Simulation summary

orthorhombic Ag2SO4 was studied in revTPSS, where its lattice constant a equals 5.520 Å, its unit cell dimension b equals 11.214 Å and its lattice constant c equals 12.473 Å. Experiment gives it a = 5.82 Å (oF56, on the paper's own axes).